Q: What does r²SCAN with semicore states give for an O atom (bonded to 2 In, 1 Ga and 1 Zn at 1.93 to 2.20 Å) in amorphous-phase InGaZnO$_{4}$ (pristine structure from quench run 7) (remark: such values missed their lab check; a learned potential made the glass)?
A: The quadrupole coupling C_Q of ¹⁷O is 2.70 MHz.

Task: estimate the HSE06 on r²SCAN geometries result for an O atom (bonded to 3 In and 1 Ga at 2.09 to 2.18 Å) in amorphous 2:2:1 indium-gallium-zinc oxide (pristine structure from quench run 2) (remark: such values missed their lab check; a learned potential made the glass).
Answer: quadrupole coupling C_Q of ¹⁷O 1.61 MHz

Task: estimate the LAK on r²SCAN geometries result for an O atom (bonded to 3 In and 1 Zn; 3.35 Å from the defect) at an O vacancy (charge +2; the missing O was bonded to 2 In and 2 Zn; nearest metals Zn at 2.4 Å, In at 2.4 Å, In at 2.4 Å, Zn at 2.9 Å and Zn at 3.4 Å) in amorphous 1:1:4 indium-gallium-zinc oxide (remark: such values missed their lab check; a learned potential made the glass).
Answer: quadrupole coupling C_Q of ¹⁷O -2.37 MHz

Q: What does r2SCAN meta-GGA give for an O atom (bonded to 3 Ga; 3.75 Å from the defect) at interstitial H (charge +1; as a hydroxyl; nearest metals Ga at 2.3 Å, Ga at 2.4 Å, Zn at 2.4 Å, Ga at 2.7 Å and Ga at 2.8 Å) in amorphous oxide of Ga and Zn in the atomic ratio 5:1 (remark: such values missed their lab check; a learned potential made the glass)?
A: The quadrupole coupling C_Q of ¹⁷O is 5.70 MHz and the field-gradient asymmetry η is 0.47.

Q: What does r2SCAN meta-GGA give for an O atom (bonded to 2 In, 1 Ga and 1 Zn; 4.00 Å from the defect) at interstitial H (charge -1; as H on metal; nearest metals In at 1.7 Å, In at 2.1 Å, Zn at 2.5 Å, In at 3.2 Å and In at 3.4 Å) in amorphous 2:1:1 indium-gallium-zinc oxide (remark: such values missed their lab check; a learned potential made the glass; usually not the lowest form at this charge; includes a lasting rearrangement of the glass)?
A: The quadrupole coupling C_Q of ¹⁷O is 2.02 MHz and the field-gradient asymmetry η is 0.64.

Q: What does HSE06 on r²SCAN geometries give for an O atom (bonded to 4 Zn; 3.62 Å from the defect) at an O vacancy (charge +2; the missing O was bonded to 1 Ga and 3 Zn; nearest metals Zn at 1.9 Å, Zn at 2.4 Å, Ga at 2.8 Å, Zn at 3.0 Å and Zn at 3.1 Å) in amorphous 1:3:6 indium-gallium-zinc oxide (remark: such values missed their lab check; a learned potential made the glass)?
A: The quadrupole coupling C_Q of ¹⁷O is 2.33 MHz.

Q: What does HSE06 on r²SCAN geometries give for an O atom (bonded to 1 In and 2 Ga at 1.88 to 2.13 Å) in amorphous In-Ga-Zn oxide (In:Ga:Zn = 4:1:1) (defect-free, quenched sample 2) (remark: such values missed their lab check; a learned potential made the glass)?
A: The quadrupole coupling C_Q of ¹⁷O is 6.12 MHz.

Task: estimate the LAK on r²SCAN geometries result for an O atom (bonded to 2 In and 1 Ga; to 1 In and 2 Ga without the defect; 3.83 Å from the defect) at an O vacancy (charge 0; the missing O was bonded to 1 In and 2 Ga; nearest metals Ga at 1.7 Å, Ga at 1.7 Å, In at 2.5 Å, In at 2.9 Å and Ga at 3.2 Å) in amorphous oxide of In and Ga in the atomic ratio 1:1 (remark: such values missed their lab check; a learned potential made the glass).
Answer: quadrupole coupling C_Q of ¹⁷O 4.17 MHz